First-principles data

crystal	space group	theory	Pb<sub>3</sub>S<sub>2</sub>I<sub>2</sub>–Sn<sub>3</sub>S<sub>2</sub>I<sub>2</sub> mixing energy (C2/m endmembers as reference) [meV/atom]
I<sub>2</sub>Pb<sub>2</sub>S<sub>2</sub>Sn	C2/m	RPA@r2SCAN	9.917